Calculated properties

At the HSE06 hybrid DFT level, Pb on the Hf site (Pb_Hf) in monoclinic HfO₂ (charge +1, spin 1/2, about C1 symmetry, nucleus: Pb with 7 O at 2.10 to 2.35 Å, part of the defect, 2.35 Å from the atom with the most spin) (remark: the isotropic part lacks core polarization) shows an isotropic ²⁰⁷Pb hyperfine coupling a of -60.1 MHz and a b for ²⁰⁷Pb (A∥ = a + 2b) of -5.40 MHz.
According to HSE06 hybrid DFT, Pb on the Zr site (Pb_Zr) in m-ZrO₂ (charge +1, spin 1/2, about C1 symmetry, nucleus: Pb with 7 O at 2.09 to 2.49 Å, part of the defect, 2.49 Å from the atom with the most spin) (remark: the isotropic part lacks core polarization) has an isotropic ²⁰⁷Pb hyperfine coupling a of -457 MHz and a b for ²⁰⁷Pb (A∥ = a + 2b) of 1.76 MHz.